When BeRb4AsP (space group No. 160) (in the unit cell of Cs4BeAsP) is calculated with r2SCANh, the calculated minimum direct energy gap is 1.389 eV.